scalar-relativistic r²SCAN run on isolated system of one neutral helium atom and one neutral zinc atom, lowest electronic state found, classical scattering by the repulsive part of the potential, He striking Zn at rest, by laboratory energy (remark: not checked against measurements) finished: S_n at 106 eV = 14.4 eV Å², S_n at 318 eV = 20.3 eV Å², S_n at 1061 eV = 26.5 eV Å², S_n at 3184 eV = 28.8 eV Å²